Simulation summary

Within optB88-vdW on rev-vdW-DF2 geometries, an ordered monolayer of the amine C6H7N (R-NH2 → RNH2*, R = phenyl) on uncoated RuAl(110) substrate (Γ = 3.99 molecules nm⁻², 2/cell) (remark: not checked against measurements; r2SCAN+rVV10's magnetism here may be an artefact) is found to have a reaction energy per molecule (from the uncoated surface and the gas, negative if favourable) of -1.17 eV.
Within rev-vdW-DF2, the band of the torsion of OH bonded to Hf (the higher in wavenumber of 2 such; one mode per cell) at the reacting site after the step O-Hf(C5H5)(NMe2)(OH)* + H2O → O-Hf(C5H5)(OH)2* + HNMe2 (earlier: HfCp(NMe2)3 binds at O-H and loses NMe2 as HNMe2, then H2O replaces the grafted group's NMe2 with OH, releasing HNMe2) on α-cristobalite SiO2(101) with 4.9 single silanols per nm² (1.6 nm² cell) (remark: not checked against measurements; the product may have lower forms; less sure, as it couples to atoms that were held) is found to have an infrared intensity (per cell, field normal to the surface) of 59 km/mol.